PBEsol predicts that TaTiMoP3 [R3] has a c33 of 422.0 GPa, a c44 of 202.0 GPa, a Voigt-Reuss-Hill Poisson ratio ν_VRH of 0.231, a longitudinal acoustic velocity (polycrystalline average) of 6.907 km/s, a v_t (polycrystal) of 4.084 km/s and a Debye characteristic temperature from elastic data of 548.8 K.

PBEsol gives tetragonal Ti4CN2 [I-4m2] a c33 of 474.2 GPa, a c44 of 127.9 GPa, a Voigt-Reuss-Hill Poisson ratio ν_VRH of 0.275, a longitudinal acoustic velocity (polycrystalline average) of 8.971 km/s, a v_t (polycrystal) of 4.996 km/s and a Debye characteristic temperature from elastic data of 749.9 K.

HSE12s predicts that tetragonal NiCuSn4 intermetallic [P4/mmm] has a c33 of 118.2 GPa, a c44 of 20.82 GPa, a Voigt-Reuss-Hill Poisson ratio ν_VRH of 0.378, a longitudinal acoustic velocity (polycrystalline average) of 3.665 km/s, a v_t (polycrystal) of 1.625 km/s and a Debye characteristic temperature from elastic data of 197.5 K.

r²SCAN+rVV10 predicts that rhombohedral SnGeIn2S5 [R3m] has a c33 of 25.92 GPa, a c44 of 15.24 GPa and a Voigt-Reuss-Hill Poisson ratio ν_VRH of 0.289.

PBEsol predicts that tetragonal RbNa2NbO4 (rubidium sodium niobium oxide) [I-42m] has a c33 of 41.43 GPa, a c44 of 16.98 GPa, a Voigt-Reuss-Hill Poisson ratio ν_VRH of 0.300, a longitudinal acoustic velocity (polycrystalline average) of 4.240 km/s, a v_t (polycrystal) of 2.265 km/s and a Debye characteristic temperature from elastic data of 294.8 K.

r2SCAN gives calcite-type cadmium(II) carbonate (at 6 GPa) a c33 of 124.6 GPa, a c44 of 44.80 GPa, a Voigt-Reuss-Hill Poisson ratio ν_VRH of 0.368, a longitudinal acoustic velocity (polycrystalline average) of 5.976 km/s, a v_t (polycrystal) of 2.730 km/s and a Debye characteristic temperature from elastic data of 412.2 K.

rVV10 gives trigonal TiPt2S3Se3 [P3m1] a c33 of 35.48 GPa, a c44 of 20.06 GPa and a Voigt-Reuss-Hill Poisson ratio ν_VRH of 0.244.

HSE06 predicts that hexagonal Ti4C2SSe [P-6m2] has a c33 of 378.4 GPa, a c44 of 161.9 GPa, a Voigt-Reuss-Hill Poisson ratio ν_VRH of 0.211, a longitudinal acoustic velocity (polycrystalline average) of 8.327 km/s, a v_t (polycrystal) of 5.039 km/s and a Debye characteristic temperature from elastic data of 711.2 K.

PBEsol predicts that rhombohedral TiTa5C3 (titanium tantalum carbide) [R3] has a c33 of 499.9 GPa, a c44 of 55.94 GPa, a Voigt-Reuss-Hill Poisson ratio ν_VRH of 0.333, a longitudinal acoustic velocity (polycrystalline average) of 5.248 km/s, a v_t (polycrystal) of 2.625 km/s and a Debye characteristic temperature from elastic data of 368.6 K.

PBEsol gives SrBe2P2 [I4/mmm] a c33 of 128.9 GPa, a c44 of 29.51 GPa, a Voigt-Reuss-Hill Poisson ratio ν_VRH of 0.263, a longitudinal acoustic velocity (polycrystalline average) of 6.215 km/s, a v_t (polycrystal) of 3.523 km/s and a Debye characteristic temperature from elastic data of 459.3 K.

PBEsol predicts that KInO2 [P63/mmc] has a c33 of 165.8 GPa, a c44 of 37.80 GPa, a Voigt-Reuss-Hill Poisson ratio ν_VRH of 0.279, a longitudinal acoustic velocity (polycrystalline average) of 5.519 km/s, a v_t (polycrystal) of 3.056 km/s and a Debye characteristic temperature from elastic data of 416.3 K.

HSE06 gives tetragonal Ag2Au3Zn intermetallic [P4/mmm] a c33 of 130.7 GPa, a c44 of 43.10 GPa, a Voigt-Reuss-Hill Poisson ratio ν_VRH of 0.396, a longitudinal acoustic velocity (polycrystalline average) of 3.278 km/s, a v_t (polycrystal) of 1.360 km/s and a Debye characteristic temperature from elastic data of 178.1 K.

HSE06 predicts that tetragonal LaNiAs (lanthanum nickel arsenide) [I4_1md] has a c33 of 193.3 GPa, a c44 of 40.61 GPa, a Voigt-Reuss-Hill Poisson ratio ν_VRH of 0.297, a longitudinal acoustic velocity (polycrystalline average) of 4.775 km/s, a v_t (polycrystal) of 2.566 km/s and a Debye characteristic temperature from elastic data of 312.2 K.

rVV10 predicts that GeSnS2Te2 [P3m1] has a c33 of 32.84 GPa, a c44 of 5.11 GPa and a Voigt-Reuss-Hill Poisson ratio ν_VRH of 0.376.

PBEsol gives tetragonal BaRhGa intermetallic [P4/nmm] a c33 of 20.57 GPa, a c44 of 9.59 GPa, a Voigt-Reuss-Hill Poisson ratio ν_VRH of 0.245, a longitudinal acoustic velocity (polycrystalline average) of 2.782 km/s, a v_t (polycrystal) of 1.618 km/s and a Debye characteristic temperature from elastic data of 180.7 K.

PBEsol gives tetragonal Ru2CoAl3 intermetallic [P4/mmm] a c33 of 340.2 GPa, a c44 of 131.7 GPa, a Voigt-Reuss-Hill Poisson ratio ν_VRH of 0.269, a longitudinal acoustic velocity (polycrystalline average) of 6.926 km/s, a v_t (polycrystal) of 3.895 km/s and a Debye characteristic temperature from elastic data of 554.4 K.

PBEsol gives tetragonal MoTa2NbC4 (molybdenum tantalum niobium carbide) [P4/mmm] a c33 of 740.4 GPa, a c44 of 164.7 GPa, a Voigt-Reuss-Hill Poisson ratio ν_VRH of 0.243, a longitudinal acoustic velocity (polycrystalline average) of 7.343 km/s, a v_t (polycrystal) of 4.278 km/s and a Debye characteristic temperature from elastic data of 639.9 K.

PBEsol gives RhCu2Al4 [R-3m] a c33 of 248.0 GPa, a c44 of 40.87 GPa, a Voigt-Reuss-Hill Poisson ratio ν_VRH of 0.340, a longitudinal acoustic velocity (polycrystalline average) of 5.812 km/s, a v_t (polycrystal) of 2.864 km/s and a Debye characteristic temperature from elastic data of 395.4 K.

PBEsol gives tetragonal YCuOTe [P4/nmm] a c33 of 106.6 GPa, a c44 of 22.56 GPa, a Voigt-Reuss-Hill Poisson ratio ν_VRH of 0.321, a longitudinal acoustic velocity (polycrystalline average) of 4.351 km/s, a v_t (polycrystal) of 2.235 km/s and a Debye characteristic temperature from elastic data of 284.5 K.

PBEsol predicts that trigonal NiCo2Si2 (nickel cobalt silicide) [P3m1] has a c33 of 433.6 GPa, a c44 of 68.33 GPa, a directionally averaged bare plasma frequency of 4.298 eV, a free-carrier plasma energy in the ab plane of 4.700 eV, a bare c-axis plasma frequency ω_p,c of 3.353 eV and a ρ_0λ averaged over transport directions of 10.09 10⁻¹⁶ Ω m².

rVV10 gives SnNbS3Se [P3m1] a c33 of 43.98 GPa, a c44 of 10.23 GPa and a Voigt-Reuss-Hill Poisson ratio ν_VRH of 0.261.

PBEsol predicts that tetragonal Ba2SrCa7Zn2 intermetallic [I4mm] has a c33 of 25.57 GPa, a c44 of 13.20 GPa, a Voigt-Reuss-Hill Poisson ratio ν_VRH of 0.261, a longitudinal acoustic velocity (polycrystalline average) of 3.347 km/s, a v_t (polycrystal) of 1.902 km/s and a Debye characteristic temperature from elastic data of 187.3 K.

PBEsol gives tetragonal Cs2ZnF5 (cesium zinc fluoride) [P4/mmm] a c33 of 56.31 GPa, a c44 of 13.81 GPa, a Voigt-Reuss-Hill Poisson ratio ν_VRH of 0.281, a longitudinal acoustic velocity (polycrystalline average) of 3.011 km/s, a v_t (polycrystal) of 1.661 km/s and a Debye characteristic temperature from elastic data of 199.8 K.

PBEsol gives MgAg2SnS4 [I-4] a c33 of 72.60 GPa, a c44 of 21.31 GPa, a Voigt-Reuss-Hill Poisson ratio ν_VRH of 0.383, a longitudinal acoustic velocity (polycrystalline average) of 4.315 km/s, a v_t (polycrystal) of 1.882 km/s and a Debye characteristic temperature from elastic data of 221.8 K.